- gas-phase dissociative electron attachment e⁻ + ScCl3(OMe2) → ScCl2(OMe2)⁻ (as loosely held pieces) + Cl: B2GP-PLYP-D3(BJ)//ωB97X-D3(BJ) (remark: not checked against measurements) 0 K thermochemical threshold energy 5.12 eV
- the gas-phase dissociative electron attachment e⁻ + GaMe2(SiCl3) → GaMe(SiCl3)⁻ + CH3: CCSD(T)//ωB97X-D3(BJ) (remark: not checked against measurements) 0 K thermochemical threshold energy 0.86 eV
- the gas-phase dissociative ionization e⁻ + VH(vinyl)3 → V(vinyl)3 + H⁺ + 2 e⁻: B2GP-PLYP-D3(BJ)//ωB97X-D3(BJ) (remark: not checked against measurements) 0 K thermochemical threshold energy 15.65 eV
- gas-phase dissociative electron attachment e⁻ + SnH3(NEt2) → SnH3⁻ + NEt2: CCSD(T)//ωB97X-D3(BJ) (remark: not checked against measurements) 0 K thermochemical threshold energy 0.73 eV
- the gas-phase dissociative electron attachment e⁻ + CHF2CF2CHF2 → CHF2CF2CHF + F⁻, parent molecule: 1,1,2,2,3,3-hexafluoropropane: CCSD(T)//ωB97X-D3(BJ) (remark: not checked against measurements) 0 K thermochemical threshold energy 1.67 eV
- gas-phase dissociative ionization e⁻ + MgCp(SiMe3) → Mg(SiMe3) + Cp⁺ + 2 e⁻: B2GP-PLYP-D3(BJ)//ωB97X-D3(BJ) (remark: not checked against measurements) 0 K thermochemical threshold energy 11.83 eV
- gas-phase dissociative ionization e⁻ + SnEt2Cl2 → SnEt2Cl⁺ + Cl + 2 e⁻: CCSD(T)//ωB97X-D3(BJ) (remark: not checked against measurements) 0 K thermochemical threshold energy 10.86 eV
- gas-phase dissociative electron attachment e⁻ + MgCp(OtBu) → Mg(OtBu) + Cp⁻: B2GP-PLYP-D3(BJ)//ωB97X-D3(BJ) (remark: not checked against measurements) 0 K thermochemical threshold energy 1.70 eV